Calculations on PtMo3S4Te4 (R3m, #160) with DFT-PBEsol yield a DOS within ~0.4 eV of EF of 0.354 states/eV per atom. Calculations on Mn5WSc4 (P4/mmm, #123) (ferromagnetic (100) planes stacked antiferromagnetically) with hybrid DFT (HSE06) (remark: doubtful: it includes the strain energy of another functional's geometry) yield an energy referenced to the solution from a ferromagnetic initial guess of 17.71 meV per Mn atom. Calculations on PbVO3 (P21/m) (spins alternating (010) planes) with TM (remark: doubtful: it includes the strain energy of another functional's geometry) yield an energy relative to the ferromagnetically initialized configuration of 15.67 meV per V atom. With MACE-MPA-0 (machine-learned potential), we obtain for Ni9Pt2Co (P4/mmm, #123) a bulk modulus B of 219 GPa. With DFT-PBEsol, we obtain for In5PAs3Sb (Imm2, #44) a bulk modulus B of 54 GPa. With SevenNet-0 (machine-learned potential), we obtain for Cd2Cu2Ba2S5 (C2/m, #12) a cell volume per atom of 24 Å³/atom. With vdW-DF-cx, we obtain for PtN2 (Pa-3) (+1.5% uniaxial strain along [001]) a theoretical minimum direct energy gap of 1.725 eV. Calculations on NiAs-type TiTe with DFT (r2SCAN) yield a DOS within ~0.2 eV of EF of 0.747 states/eV per atom and an average band velocity magnitude at EF of 2.108 10⁵ m/s. Calculations on Sn3PtS7Te (R3m) (+2% uniaxial strain along [0001]) with hybrid DFT (HSE06) yield a theoretical energy band gap of 1.2 eV. With DFT (r2SCAN), we obtain for VRb2FrTe4 (I-42m, #121) a harmonic mean of the directional hole effective masses of 0.863 m_e. Calculations on Hg3SiS2F6 (P-3m1, #164) with HSE06+D3 yield a cell volume per atom of 18 Å³/atom. Calculations on V3Mo13 (Amm2) with DFT-PBEsol yield a cell volume per atom of 15 Å³/atom.